{"compound": "ScHf₂In₂N₂", "space_group": "P3̄m1", "system": "spin-unpolarized", "method": "r2SCAN", "density ρ [g/cc]": 9.46, "E_coh per atom [eV per atom]": 5.73, "Fermi-level density of states [per eV per atom]": 0.28}
{"compound": "ZrGa", "space_group": "I41/amd", "system": "(001) surface, slab: large", "method": "r2SCAN", "energy of hydrogen adsorption with the regularized-restored SCAN (r²SCAN) functional [eV]": -0.51, "energy of nitrogen adsorption with the regularized-restored SCAN (r²SCAN) functional [eV]": -1.16, "r²SCAN adsorption energy difference ΔE_H* − ΔE_N* [eV]": 0.65}
{"compound": "Co₅SiB₂", "space_group": "I4/mcm", "method": "r2SCAN", "E_form of the lowest-energy stoichiometric antisite pair [eV]": 1.75}
{"compound": "ScBi (scandium monobismuthide)", "space_group": "P6₃/mmc", "method": "r2SCAN+rVV10", "bulk modulus K [GPa]": 65}
{"compound": "antifluorite dicalcium germanide", "method": "r2SCAN", "calculated E_g [eV]": 0.8}
{"compound": "Ir4Zn2GaSi", "space_group": "R-3m", "method": "r2SCAN", "density ρ [g/cc]": 15.54, "energy relative to competing phases [meV per atom]": 6, "E_coh per atom [eV per atom]": 5.33, "Fermi-level density of states [per eV per atom]": 0.14}
{"compound": "Ti33GeSi14", "space_group": "F222", "method": "r2SCAN", "atomic volume [Å3/atom]": 16}
{"compound": "NaLi₃GeO₄", "space_group": "I4₁/a", "method": "r2SCAN", "bulk modulus K [GPa]": 65}
{"compound": "TiTc₂Si", "space_group": "Fm3̄m", "system": "(210) facet", "method": "r2SCAN", "electron work function [eV]": 4.1}
{"compound": "In₂Ge₂O₇ (indium digermanate)", "space_group": "Fd3̄m", "method": "the study of doping limits (r2SCAN, against HSE06's band edges)", "E_F − E_V at the p-type doping limit [eV]": 1.53, "depth of the n-type pinning level below the bottom of the conduction band [eV]": -0.88}
{"compound": "NiPt₂Ag₂", "space_group": "R3̄m", "system": "(0001) facet, slab: large", "method": "learned potential, on a structure that it relaxed and DFT didn't", "ΔE_O* (MLFF energy and relaxation, not DFT-relaxed) [eV]": 2.59, "adsorption energy of OOH predicted by a machine-learned interatomic potential on its own optimized structure, with no DFT optimization [eV]": 4.44, "O adsorption energy minus OOH adsorption energy from a machine-learned potential (geometry optimised with that potential, not DFT) [eV]": -1.85}
{"compound": "Na₂Cu(SO₄)₂", "space_group": "C2/m", "system": "(201̄) facet", "method": "r2SCAN+U+rVV10", "surface energy γ [J/m2]": 0.4}